Simulation summary

| Compound | Symmetry | System | experiment | Theory | Electron work function [eV] |
|---|---|---|---|---|---|
| TiNbC₂ (110) | P4/mmm | 8.8 Å film | - | GGA-PBEsol | 4.0 |
| BaTaSe₃ (101̄0) | P6₃/mmc | 12.3 Å film | - | r²SCAN | 3.1 |
| NbVSi (001) | Pnma | 11.8 Å film | - | N12 | 3.9 |
| Nb₂AgF₁₂ | P1̄ | two-dimensional (2D) nanosheet, 2 layers | - | r²SCAN | 8.7 |
| ordered CoIn₀.₂Al₀.₈ (110) | P4/mmm | 6.0 Å film | - | GGA-PBEsol | 4.8 |
| Sc₃RhAl₃Si₂ (101̄0) | P6̄2m | 17.1 Å film | - | r²SCAN | 3.5 |
| RuO2 | P42/mnm | (110) surface, 12.6 Å film | RuO2 (P42/mnm): work function = 5 eV | r²SCAN | 5.5 |
| Mg₂Ag₂In | - | (100)-oriented film, about 8 Å thick (on the ordered crystal's own axes) | - | SCAN+rVV10 | 4.0 |